Calculated properties

PBE run on Zr-Pt-Ga compound ZrPtGa (P-62c) finished: cell volume per atom = 18 Å³/atom
r²SCAN+rVV10 run on anti-Ruddlesden-Popper Ca4Sb2O finished: Fröhlich polaron coupling constant αe of conduction-band electrons = 1.01, Eb of the large electron polaron = 28.6 meV, electron large-polaron effective mass = 0.295 m0, hole Fröhlich coupling constant α = 1.16, Eb of the large hole polaron = 33.4 meV, large-polaron mass m_pol (holes) = 0.481 m0
HSE06 run on Sr6Lu17AuO32 (Pm) finished: cell volume per atom = 14 Å³/atom
r2SCAN run on KAgCuSe2 (potassium silver copper selenide) (I-4m2) finished: calculated density = 5.22 g/cm^3, energy relative to competing phases = 75 meV per atom, cohesive energy Ec = 3.07 eV per atom, DOS at EF = 0.64 per eV per atom
r2SCAN run on V2WC2 (vanadium tungsten carbide) (Cmcm) finished: calculated density = 9.91 g/cm^3, energy relative to competing phases = 168 meV per atom, cohesive energy Ec = 6.85 eV per atom, DOS at EF = 0.53 per eV per atom
r2SCAN run on Ba3SiO (Pnma) finished: cell volume per atom = 31 Å³/atom
r2SCAN run on Nb2NiB2 (niobium nickel boride) (P4/mbm) finished: net magnetic moment μ = 0.0 μ_B/atom
PBE run on double perovskite Ca2MnReO6 (P21/c) finished: formation enthalpy = -2.2 eV per atom